DFT-LDA run on CdGe2 (R-3m, no. 166) finished: density of states within about 0.2 eV of the Fermi level = 0.339 states/eV per atom, mean Fermi velocity = 9.904 10⁵ m/s